First-principles data

first intermediate in the aqueous cleavage of the Si-Ge bond of SiH(GeH3)2-GeH3 (a cluster model of SiGe) by water, 3 further explicit waters, in pure water, associative path; at this point: adduct
functional: B3LYP-D4/C-PCM
Si–Ge distance to the leaving group: 2.640 Å
new Si–O bond length: 1.856 Å
∠(new ligand–central atom–leaving group): 176 degrees

luzonite Ga3AlAs4 [P-43m], Zn substitutional on Al (Zn_Al), ordered alloy, chemical potentials referenced to the elemental phases
functional: DFT-HSE06
remark: not checked against measurements
formation energy with the Fermi level at midgap: 0.69 eV
most stable charge state with the Fermi level at midgap: -1 e
ΔEf(q = -1) with the Fermi energy at the VBM: 1.52 eV

pseudomorphic Ir/Au(111)
functional: DFT-PBEsol
remark: the same calculation in r2SCAN+rVV10 missed its lab check on wetting
incremental formation energy per atom of layer 1 vs. unstrained bulk metal (negative values indicate wetting): 1.54 eV
film growth energy per atom for monolayer 2, referenced to the relaxed bulk metal: 0.06 eV
film growth energy per atom for monolayer 3, referenced to the relaxed bulk metal: 0.17 eV
change in surface energy on adding the first monolayer, relative to the bulk metal: 3.42 J/m^2
binding energy per atom of the first monolayer relative to free atoms (positive = bound): 6.83 eV
energy per atom to bury the first monolayer beneath the top substrate layer: -0.50 eV

fluorinated α-Al2O3 (0001) surface with an F coverage of 10.2 nm⁻², reaction Al(hfac)* + F* + Hhfac(g) → Al(hfac)2* + HF(g) at a top Al atom (originally bonded to 3 F and 3 O), 1.37 nm² cell of a rebuilt version of the surface
functional: ωB97M-V//r²SCAN+rVV10
remark: not checked against measurements; a state may be metastable; the starting site has a lower form; the surface has many rebuilt forms, and lower ones may exist
reaction energy ΔE for taking up the ligand: -0.10 eV

In-doped Ir(100) (one substitutional dopant, site 3.8 Å below the surface)
functional: r²SCAN+rVV10 on rescaled rev-vdW-DF2 geometries
remark: the same calculation in rev-vdW-DF2 missed its lab check on pure metals; the real surface reconstructs, unlike this one
formation energy of substitutional In at the Ir site relative to InH3(g) − 3/2 H2(g) and Ir(s): -1.63 eV

WSi2 (tungsten disilicide) [I4/mmm], B randomly substituted for Si, 5% of Si sites, equivalent to 3.2 per 100 total lattice sites
functional: r²SCAN on PBEsol geometries
approximate W share of the projected DOS at the Fermi level: 93 %
approximate Si share of the projected DOS at the Fermi level: 7 %
approximate B share of the projected DOS at the Fermi level: 1 %

Ru(0001) surface carrying 5.3 adsorbed fluorine atoms per nm², with no termination before adsorption, removal of one surface atom as RuF4(g), A = 0.76 nm² per surface cell
functional: RPBE//r²SCAN+rVV10
remark: not checked against measurements; an upper bound
removal energy at the easiest site found, with any ligands taken from the surface: 5.06 eV

Si in place of one Ti atom 4.6 Å below the Si/Ti-terminated C54-TiSi2(131) surface, a < b < c setting
functional: BEEF-vdW on rescaled rev-vdW-DF2 geometries
remark: the same calculation in rev-vdW-DF2 missed its lab check on pure metals
substitution energy of Si for Ti relative to bulk Si and bulk Ti: 3.85 eV

Pt [Fm-3m], cleavage on the (100) plane
functional: DFT-r2SCAN
remark: this method missed its lab check; a lower, probably false magnetic state was set aside; leaves out plastic flow and lattice trapping
ideal brittle (Griffith) fracture toughness under mode I loading: 0.82 MPa m^0.5

bixbyite indium oxide, P substitutional on O (P_O), charge state +5, off-site P (interstitial–vacancy-like), free-carrier scattering neglected, defect concentration 1×10²⁰ cm⁻³
functional: r²SCAN + T-matrix and Boltzmann transport
remark: this method missed its lab check on dopants that give free carriers; the defect's scattering is probably a little low; may not be converged in the phonon mesh; rough, as an atom is too loosely held to be harmonic
lattice thermal conductivity reduction at room temperature: 59 %
300 K thermal resistivity rise due to defects: 110 m K/kW

HfCuSi [Pnma], structure optimized with r2SCAN, axes chosen so that c > a > b
functional: r²SCAN+SOC + Boltzmann transport with a constant mean free path
remark: not checked against measurements
relative resistivity change in a transverse magnetic field (orbital effect, averaged over three axes, B times mean free path of 100 T nm): 2.0 %
relative resistivity change in a transverse magnetic field (orbital effect, averaged over three axes, B times mean free path of 1000 T nm): 52 %
longitudinal orbital MR ratio [ρ(B) − ρ(0)]/ρ(0) at Bℓ = 100 T nm, three-axis mean: 0.88 %
longitudinal orbital MR ratio [ρ(B) − ρ(0)]/ρ(0) at Bℓ = 1000 T nm, three-axis mean: 20 %

Cl on O's site in amorphous Ga-Zn oxide (Ga:Zn = 5:1), at an O site originally bonded to Ga at 1.90 Å, Ga at 1.92 Å, Zn at 2.01 Å, Zn at 2.12 Å, Fermi level at the conduction band minimum, against ½Cl2 and ½O2
functional: DFT-HSE06
remark: a learned potential made the glass; not checked against measurements; one site in one model
defect formation energy, q = +1: 3.40 eV
defect formation energy, q = -1: 3.69 eV